Calculated properties

compound  system  functional  remark  reactant adsorption energy (negative if bound) [eV]  ΔE (separated reactants → product) [eV]
bare (110) surface of GaAs  etch step *GaCl + Cl2(g) → *GaCl-Cl + Cl (on 1 As), where Cl is shared with Ga (Cl2 splitting its Cl-Cl bond; once the site has reacted with 1 Cl2), 1.35 nm² slab model  HSE06-D3(BJ)//r²SCAN+rVV10  not checked against measurements  -0.46  -2.12